Task: estimate the PBE result for TiSnS3Se [P3m1] (remark: doubtful: it includes the strain energy of another functional's geometry).
Answer: E_f -0.74 eV/atom

Task: estimate the PBE+D3(BJ) result for W4S3Se5 [P3m1] (P3m1 order with 30% unlike pairs).
Answer: average volume per atom 18.9 Å^3/atom

Task: estimate the PBE result for olivine-type Mg2SnS4 (+1.2% uniaxial strain along [010]).
Answer: harmonic mean of the directional hole effective masses 0.749 m_e, E(ε) − E(0) 0.592 meV/atom and uniaxial normal stress (compression negative) 0.738 GPa

Q: What does LDA give for Na3AsS4 [I-43m]?
A: The bulk elastic modulus is 31 GPa.

Q: What does MS2 give for the Co-Ni-Al compound CoNi3Al4 [R3] (on the lattice of CoNi3Si4)?
A: The electronic density of states near the Fermi level (within about 0.2 eV) is 0.589 states/eV per atom.

Task: estimate the vdW-DF2 result for the rhodium tantalum oxide RhTa3O8 [P2/m] (remark: doubtful: the average over energy may be far from the value at the Fermi level itself, and can even change the other way).
Answer: electronic density of states near the Fermi level (within about 0.4 eV) 0.397 states/eV per atom

Q: What does PBEsol give for Na2TeO3 [Pma2] (+1.5% uniaxial strain along [100])?
A: The a is 10.75 Å, the unit-cell edge length b is 4.802 Å, the c is 3.695 Å, the crystallographic density Dx is 3.856 g/cm³, the nearest-neighbor distance averaged over all atoms is 2.044 Å and the shortest bond length from Na to its first coordination sphere is 2.316 Å.

Task: estimate the PBEsol result for Zn6S5Se [P3m1] (-1% biaxial strain in the (0001) plane).
Answer: average volume per atom 19.4 Å^3/atom

Q: What does HSE06 give for a sheet of CaH2O2 (on the lattice of CdH2O2)?
A: The calculated minimum direct energy gap is 5.158 eV.

Task: estimate the r2SCAN result for the magnesium zinc oxide MgZnO2 [Pmn21] (remark: doubtful: it includes the strain energy of another functional's geometry).
Answer: E_f -2.30 eV/atom

Q: What does PBE give for the tungsten molybdenum oxide W3MoO12 [P4] (-1% biaxial strain in the (001) plane)?
A: The minimum optical phonon frequency ω_min at the Γ point (imaginary modes negative) is -196.1 cm-1.

Task: estimate the PBE0@PBE result for Ba3HfZr2O9 [Cmmm].
Answer: calculated minimum direct energy gap 6.058 eV

Task: estimate the Tersoff (force field) result for 14H-SiC [P3m1] (+1.6% uniaxial strain along [11-20]).
Answer: E(ε) − E(0) 3.982 meV/atom and uniaxial normal stress (compression negative) 7.871 GPa

Task: estimate the PBE result for the barium lead zirconium oxide BaPbZr2O6 [Pmm2] (+1.6% uniaxial strain along [001], other dimensions held) (remark: doubtful).
Answer: harmonic mean of the directional hole effective masses 1.786 m_e

Q: What does r2SCAN give for WP [P-6m2]?
A: The a is 3.236 Å, the c is 3.193 Å, the crystallographic density Dx is 12.32 g/cm³, the nearest-neighbor distance averaged over all atoms is 2.457 Å and the minimum pair distance r_min around W sites is 2.457 Å.
When WP (Pnma) is measured, the density is 12.4 g/cm³.

Q: What does r2SCAN give for inverse trirutile WV2O6?
A: The total magnetic moment per atom is 0.44 Bohr magnetons per atom.